Calculated properties

Q: What does transition-state theory on RPBE//r2SCAN+rVV10 give for the etch step (*O)SiF3 + H(g) → *O• + SiHF3(g) (H• breaking the last Si-O back bond, from the Si side; once the site has reacted with 1 HF) on F-terminated α-quartz SiO2(0001) (9.7 F/nm²) (1.44 nm² slab model) (remark: r2SCAN+rVV10 missed its lab check on barriers; a lower path may exist; semilocal DFT tends to lower or remove radicals' barriers)?
A: The log10 of the reaction rate per free site in s⁻¹ from the gas phase at 1 Torr and 25 °C is -28.6, the log10 of the reaction rate per free site in s⁻¹ from the gas phase at 1 Torr and 250 °C is -14.1 and the log10 of the reaction rate per free site in s⁻¹ from the gas phase at 1 Torr and 600 °C is -6.4.

Task: estimate the RPBE on r2SCAN geometries result for platinum diffusion by exchange with a vacancy in AlTi2C [P63/mmc, No. 194] (on the Al sublattice, in a pair with one Al vacancy) (remark: the same calculation in r2SCAN missed its lab check).
Answer: diffusion activation energy at constant vacancy concentration 0.64 eV

Task: estimate the rev-vdW-DF2 result for BH2OC(CH3)(CHC(CH3)(O))* on Ir(100) (remark: a bond is so stretched that an adsorbate may be little more than its pieces; a lower, chelated state may have been missed; some starts fell apart, so it may be short-lived).
Answer: ΔE_ZPE,ads -0.15 eV, total net Bader charge summed over the adsorbate atoms -0.43 e, work function change upon adsorption at one adsorbate per 1.19 nm² -0.88 eV and harmonic ν_max of the adsorbate 3067 cm⁻¹

Q: What does rev-vdW-DF2 give for the reaction Rh(Me-amd)(CO)* → Rh(Me-amd)* + CO* on Si-terminated MnP-type RhSi(011) (axes b < a < c) precovered with 15.2 Si per nm² (1.58 nm² cell, Me-amd: N,N'-dimethylacetamidinate) (remark: this method missed its lab check on clean surfaces' barriers; the surface itself rearranges; an adsorbed state may be short-lived; the barrier may be far too high, as the path may not begin at the reactant's lowest pose)?
A: The activation energy from the adsorbed reactant is 0.94 eV.

Task: estimate the transition-state theory on r2SCAN+rVV10 result for one N2 molecule in amorphous CaMgSi2O6 network (at one cell's bottleneck, in a ring of 2 Ca, 1 Mg, 3 Si and 6 O atoms, centred 1.46 Å from the nearest atom of the undisturbed glass, closest contact N to O 2.38 Å) (remark: not checked against measurements; a learned potential made the glass; bonds of the glass change; a lower path may be missing; uncertain by an order of magnitude or more; a real film may be far more permeable).
Answer: base-10 logarithm of the gas permeability of that cell in mol/(m·s·Pa) at 25 °C in the dilute limit -65.6, base-10 logarithm of the gas permeability of that cell in mol/(m·s·Pa) at 200 °C in the dilute limit -47.1, base-10 logarithm of the gas permeability of that cell in mol/(m·s·Pa) at 400 °C in the dilute limit -37.7 and base-10 logarithm of the gas permeability of that cell in mol/(m·s·Pa) at 900 °C in the dilute limit -28.0

Q: What does r2SCAN give for an O atom (bonded to 1 Ga and 3 Zn; 3.27 Å from the defect) at an O vacancy (charge +2; the missing O was bonded to 2 Ga and 2 Zn; nearest metals Ga at 1.8 Å, Ga at 2.0 Å, Zn at 2.1 Å, Zn at 2.6 Å and Zn at 3.4 Å) in amorphous oxide of Ga and Zn in the atomic ratio 1:1 (remark: such values missed their lab check; a learned potential made the glass)?
A: The ¹⁷O quadrupolar coupling constant C_Q is 2.09 MHz and the electric field gradient asymmetry parameter is 0.54.

Task: estimate the PBEsol on r2SCAN geometries result for zirconium diffusion by exchange with a vacancy in Al3Ni2 [P-3m1, No. 164] (on the Al sublattice, in a pair with one Al vacancy) (remark: not checked against measurements; the host rearranges differently round the pair and the lone vacancy; in the lowest pair an atom of Ni has filled the Al vacancy and left its own site empty).
Answer: solute–vacancy binding energy (positive = attractive) 1.06 eV

Q: What does LAK on r2SCAN geometries give for an O atom (bonded to 2 In and 2 Zn at 1.95 to 2.25 Å) in amorphous oxide of In and Zn in the atomic ratio 1:2 (quenched sample no. 3, free of defects) (remark: such values missed their lab check; a learned potential made the glass)?
A: The ¹⁷O quadrupolar coupling constant C_Q is -1.62 MHz.

Q: What does r2SCAN on r2SCAN+rVV10 geometries give for an unsupported (112) nanosheet comprising 8 cationic layers of t-Hf0.5Zr0.5O2 (P42/nmc) (Miller indices referred to a 3.6 × 3.6 × 5.2 Å cell, alternating Hf and Zr planes, 1 HCl adsorbed per 37 Å² cell on each surface) (remark: not checked against measurements)?
A: The E_rel of the parent crystal (reference: bulk monoclinic P21/c) is 114.1 meV per cation.

Q: What does r2SCAN give for F diffusion along the coincidence interface of Rh(111) with N-terminated WC-type TaN(0001) (near-coincidence 16:13 cell, rotated through 13.9°, TaN layer under 1.5% and 1.5% in-plane strain) (remark: this method missed its lab check; an idealized interface; some host atoms leave their sites in the lowest form; the defect probably lies lower away from the interface)?
A: The Em(F_i) along [-101] is 0.89 eV and the Em(F_i) along [1-21] is 0.89 eV.

Q: What does RPBE at r2SCAN's lattice give for the complex formed by the hydrogen interstitial and zirconium on the yttrium site (H_i–Zr_Y) in cubic yttrium sesquioxide (charge 0, C1 symmetry, local vibrational mode: the 2nd highest of 3)?
A: The harmonic frequency is 1082 cm⁻¹.

Task: estimate the HSE06 on r2SCAN+rVV10 geometries result for antipolar orthorhombic (Pbca) ZrO2 with La on 6.25% of the cation sites and Cl on 3.12% of the anion sites (stress-free, one quasi-random Zr30La2O62Cl2 cell) (remark: not checked against measurements).
Answer: theoretical band gap (counting any defect levels) 5.12 eV

Q: What does ωB97M-V/C-PCM//B3LYP-D4 give for the aqueous reaction H15FSi10 (SMILES F[SiH]1[SiH]2[SiH2][SiH]3[SiH2][SiH]([SiH2]2)[SiH2][SiH]1[SiH2]3) + HOCl → HCl + H15FOSi10 (SMILES F[SiH]1O[SiH]2[SiH2][SiH]3[SiH2][SiH]([SiH2]2)[SiH2][SiH]1[SiH2]3) (solutes in molecular (undissociated) form, 1 M in pure water, implicit solvation only) (remark: checked against only a few measurements)?
A: The free-energy change ΔG from reactants to products at 25 °C is -420.4 kJ mol⁻¹.

Q: What does HSE06 give for an O vacancy near the interface of orthorhombic Hf0.5Zr0.5O2(100) on amorphous Al2O3 (2.1 Å from interface 1 on the o-Hf0.5Zr0.5O2 side, site with 2 Hf and 1 Zr neighbours) (remark: one site in one model)?
A: The net spin magnetic moment in charge state -1 is 1 Bohr magnetons, the shortest distance between neighboring atoms across the vacancy, Zr-Hf, charge state -1 is 3.45 angstrom and the largest Hirshfeld atomic magnetic moment, on Zr, in charge state -1 is 0.37 Bohr magnetons.

Q: What does PBEsol give for Sb_4/RuAl(110) (clean surface) (lowest in energy among the flat-lying isomers)?
A: The minimum Sb–Sb distance within the cluster is 3.21 angstrom, the closest contact with a surface Ru atom is 2.60 angstrom, the overall charge state of the cluster from Bader charge analysis is 0.00 e, the net spin magnetisation of the cluster by Hirshfeld partitioning is 0.0 Bohr magnetons and the adhesion energy of the cluster to the support, without cluster relaxation energy (positive = attractive) is 12.60 eV.

Task: estimate the PBEsol result for diffusion of the B interstitial or interstitialcy along the Σ3 (111)[1-10] symmetric tilt grain boundary in diamond-cubic Si (charge state of the defect: 0) (remark: not checked against measurements; a filled level lies in the conduction band, so the defect's own charge may not be the cell's).
Answer: change in defect formation energy on segregation from bulk Si (negative values favour segregation) -0.24 eV

Task: estimate the RPBE result for interstitial O at the coincidence interface of RuAl(110) with O-terminated α-quartz SiO2(0001) (Γ = 1/1.26 atoms/nm², 10:6 interface supercell, twisted by 0°, SiO2 lattice strained 1.1% and -1%) (remark: the same calculation in r2SCAN missed its lab check; an idealized interface, with no sites tried inside the SiO2; the partner has distorted; the host has moments that may be an artifact; the interface was relaxed in a higher electronic state; the conductor would break within itself first; the fracture surfaces are metastable; the bare oxygen-rich face may have a lower form).
Answer: ΔW_sep per solute atom (Rice-Wang), solute on the RuAl fracture surface, negative for embrittlement -1.02 eV

Q: What does HSE06+D3(BJ)//r2SCAN+rVV10 give for an isolated Cu adatom on a 1T-HfSe2 monolayer (remark: the same calculation in r2SCAN+rVV10 missed its lab check on metal adatoms; the program warned about an electronic state; may depend on the cell and k-mesh)?
A: The ΔE_ads from the free atom (negative = exothermic) is -2.490 eV.

Q: What does transition-state theory with Eckart tunneling on PBE0-D3(BJ)//ωB97X-D3(BJ) give for the gas-phase abstraction Ru(C2H5)Cp(CO)2 + O → Ru(C2H4)Cp(CO)2 + OH (remark: not checked against measurements)?
A: The log10 rate constant (cm3 molecule-1 s-1, 100 °C, high-P limit) is -10.8, the log10 rate constant (cm3 molecule-1 s-1, 200 °C, high-P limit) is -11.1, the log10 rate constant (cm3 molecule-1 s-1, 300 °C, high-P limit) is -11.3 and the log10 rate constant (cm3 molecule-1 s-1, 400 °C, high-P limit) is -11.4.

Task: estimate the PBEsol result for Zn/W co-substituted Pca2₁ ZrO2 (Zn on 6.25% of cation sites, W on 6.25% of cation sites) (zero stress, single Zr28Zn2W2O64 SQS, single domain, axis 1 ∥ long axis, axis 3 ∥ P (fluorite reference)) (remark: not checked against measurements).
Answer: elastic stiffness coefficient c11 (Voigt notation) 316 GPa, elastic stiffness coefficient c22 (Voigt notation) 349 GPa, elastic stiffness coefficient c33 (Voigt notation) 347 GPa, elastic stiffness coefficient c23 (Voigt notation) 120 GPa, elastic stiffness coefficient c13 (Voigt notation) 97 GPa and elastic stiffness coefficient c12 (Voigt notation) 125 GPa

Task: estimate the r2SCAN with semicore states result for an O atom (bonded to 3 Ga at 1.81 to 2.08 Å) in amorphous indium gallium zinc oxide with an atomic ratio of In:Ga:Zn = 1:4:1 (quenched sample no. 6, free of defects) (remark: such values missed their lab check; a learned potential made the glass).
Answer: ¹⁷O quadrupolar coupling constant C_Q 5.11 MHz

Q: What does LAK on r2SCAN geometries give for an O atom (neighbours Ga at 1.88 Å (which has 4 O), In at 2.04 Å (4 O), In at 2.18 Å (5 O); 2.31 Å from the defect) at an O vacancy holding one H (charge +1; as H on metal; the missing O was bonded to 3 In and 1 Ga; nearest metals In at 2.0 Å, In at 2.1 Å, Ga at 2.4 Å, In at 2.6 Å and In at 3.8 Å) in amorphous oxide of In and Ga in the atomic ratio 1:1 (remark: such values missed their lab check; a learned potential made the glass)?
A: The ¹⁷O quadrupolar coupling constant C_Q is 5.94 MHz and the electric field gradient asymmetry parameter is 0.06.

Task: estimate the PBEsol on HSE06 geometries result for the complex formed by titanium on the zirconium site and carbon on the oxygen site (Ti_Zr–C_O) in monoclinic zirconium(IV) oxide [P21/c, No. 14] (charge -1, spin 1/2, on the O site with 4 Zr at a mean 2.21 Å, about C1 symmetry, nucleus: Ti with 6 O at 1.91 to 2.42 Å and 1 C at 1.99 Å, part of the defect, 1.99 Å from the atom with the most spin) (remark: not checked against measurements; this charge is never the stable one).
Answer: quadrupole coupling constant eQV_zz/h for titanium-47 -51.4 MHz

Task: estimate the r2SCAN+rVV10 result for an O vacancy close to the interface of polar 4H-SiC surfaces with nitrided SiO2 (2.1 Å into the amorphous SiO2 from interface 1, the Si face, (0001), of 4H-SiC against nitrided SiO2, total charge 0, reaction: Si-Si + HF → Si-F + H-Si) (remark: one path at one site in one model; an end point may not be fully relaxed; not checked against measurements).
Answer: energy of the reaction-path starting point relative to the neutral site and HF at infinite separation -0.51 eV, ETS relative to neutral site + HF(g) 0.30 eV and energy change from the isolated neutral site and gaseous HF to the final state -2.98 eV

Q: What does PBEsol give for the band of the Ga-O stretch of O bonded to Ga and Si (mixed with the Si-O stretch of O bonded to Ga and Si; one mode per cell) at the reacting site before the step O-SiH3* + H2O → O-SiH2(OH)* + H2 (earlier: SiH3(NiPr2) binds at O-H and loses NiPr2 as HNiPr2) on InGaZnO4 (amorphous, surface OH: 6.9 nm⁻²) (A_cell = 1.2 nm²) (remark: not checked against measurements; one small patch, and a learned potential made the glass)?
A: The integrated IR absorption intensity per cell, polarised along the surface normal is 5.4 km/mol.

Task: estimate the DD-r2SCAN result for zinc on the aluminum site (Zn_Al) in rhombohedral perovskite lanthanum aluminium oxide (global-minimum configuration found for each charge state) (remark: rough, as the host's stress is far from linear; not checked against measurements).
Answer: pressure coefficient of ε(+1/0) − EV 10 meV/GPa and pressure derivative of the (+1/0) level depth below the conduction-band minimum -19 meV/GPa

Task: estimate the RPBE result for B solute at the Σ13 (510)/[001] symmetrical tilt grain boundary of bcc W (area per solute atom of 0.77 nm²) (remark: the same calculation in r2SCAN missed its lab check).
Answer: segregation energy at the most stable site, relative to an interstitial site in bulk W (negative = favorable segregation) -4.37 eV

Task: estimate the PBEsol on HSE06 geometries result for interstitial H (charge -1; 5.2 Å into the amorphous Al2O3 from the interface at the Ga face (0001) of GaN; nearest its centre are H at 0.0 Å, Al at 1.6 Å and Al at 2.3 Å) in a stack of Al2O3 on GaN(0001) (remark: atoms' shifts narrowly missed their lab check; one small model of the interface; the glass has partly ordered; atoms move off their sites).
Answer: defect-induced O 1s core-level binding-energy shift without final-state effects, for an individual atom 3.2 Å from the defect centre -0.26 eV

Q: What does r2SCAN+rVV10 give for the removal of one surface atom as NH3(g) on β-Si3N4(0001) with 6.0 F and 6.0 NH per nm², after adsorbing 1.3 HF per nm² (1.50 nm² cell) (remark: not checked against measurements; a rebuilt layer, which a real surface needn't reach; an upper bound)?
A: The removal energy at the easiest site found, with any ligands taken from the surface is 3.88 eV.

Q: What does r2SCAN-D4//ωB97X-D3(BJ) give for the gas-phase reaction MoCp2 + Si(OH)(OSiH3)3 → MoH(OSi(OSiH3)3)Cp2 (second reactant: a molecular model of a lone silanol; surface modeled: silica) (remark: not checked against measurements)?
A: The activation enthalpy at 298 K relative to the separated reactants on the singlet surface is 3.2 kJ mol⁻¹.

Task: estimate the r2SCAN+rVV10//rev-vdW-DF2 result for the reaction ZrCp2* + H* → Zr(Cp)* + CpH* on Al-terminated D023-ZrAl3(110) (remark: this method puts whole depositions too far uphill).
Answer: surface reaction energy ΔE, each adsorbate in its own cell -0.14 eV

Q: What does r2SCAN ΔSCF on r2SCAN+rVV10 geometries give for a Zn atom (in C2H5Zn; bonded to C, and to N of the surface) of the adsorbed product of the step ZnEt2 → ZnEt* + Et* on pristine AlN (10-10) facet (at a coverage of 1.08/nm²) (remark: its lab check passed, but had no case like this; its calibration, in a metal, may not carry over; the product may have lower forms)?
A: The Zn 2p3/2 core-level binding energy (CLBE, from the surface's pre-adsorption vacuum level, aligned to one measured peak) is 1027.54 eV.